crystal & case & theory & remark & closest O···C contact, O of the molecule to C of an inhibitor [Å] & elevation of the precursor's Ru above the highest non-hydrogen atom of the undisturbed layer [Å] & net Bader charge of the adsorbed molecule [e] \\
\hline
amorphous SiO2 with 4.1 OH per nm² & tricarbonyl(1,3-cyclohexadiene)ruthenium adsorbed on a full inhibitor layer of acetic acid (bound by AcOH + OH* → C2H3O2* + H2O; 3.4 per nm²), less one molecule per cell,, 1.45 nm² cell & r2SCAN+rVV10 & one patch of a glass that a learned potential made; the slab has a lower form & 2.80 & 0.1 & 0.00 \\